DFT results

## ordered Sn0.25Si0.75O2 in P2
r2SCAN results
cell volume per atom: 8.6 Å3/atom

## Al6As3P2Sb(010) in Cm, 12.1 Å film
PBEsol results
avg. NN distance r_NN: 2.409 angstrom
slab thickness d between the centres of the outermost atoms: 10.67 angstrom
min. internuclear distance: 2.331 angstrom

## PtS2Se2Sn in P3m1, neutral selenium-on-tin antisite (Se(Sn)), 24-atom cell
PBE+D3(BJ) results
average outward relaxation of the first-neighbor shell around the defect: -0.020 angstrom
largest displacement magnitude among host-lattice atoms: 0.022 angstrom

## Na2Mg2SbAs in Pmma, (110) surface, 9.0 Å film
PBEsol results
ionisation energy: 4.06 eV

## Ca3SSe2 in P-6m2
PET-OMat-S (machine-learned potential) results
Voigt–Reuss–Hill shear modulus: 30.21 GPa
Hill Young's modulus E_H: 75.21 GPa
stiffness matrix element C11: 88.50 GPa
stiffness matrix element C12: 30.06 GPa
stiffness matrix element C13: 23.58 GPa
stiffness matrix element C33: 111.5 GPa

## Ge2Si3 in Cm, P substituting for Si (site 4 of 6), 1 in 18
MACE-MPA-0 (machine-learned potential) results
substitution energy: -0.09 eV

## CCaFKO3 in P-6m2
PBE results
calculated largest E_g near the Fermi energy: 4.382 eV
calculated energy gap between occupied and unoccupied states: 4.382 eV

## L12 Co3Ti(111) in Pm-3m, 10.2 Å film
PBE results
magnetic moment per atom: 0.71 μB/atom

## Al4CuRu(100) in P21/m, 4.1 Å film
PBEsol results
calculated bandgap energy: 0.00 eV

## MgYLu in C2
r2SCAN+rVV10 results
DOS near E_F (about ±0.4 eV): 1.207 states/eV per atom

## O8Ti3V in Cm
mBJ results
maximum local spin moment: 0.896 μB

## CoCuV in I4mm
MACE-MPA-0 (machine-learned potential) results
incompressibility: 164 GPa